* amorphous SiO₂ with a surface Si-CH₃ density of 4.1 nm⁻², C atom (in a molecule with no bond to the surface; bonded to 3 H and O; one of 3 alike) of intact adsorbed SiPh(OMe)3, surface coverage 0.69 nm⁻²: PBEsol ΔSCF on r2SCAN+rVV10 geometries (remark: not checked against measurements; one small patch, and a learned potential made the glass) core-level C 1s binding-energy shift (relative to C bonded to 3 H and O in gaseous SiPh(OMe)3) -0.65 eV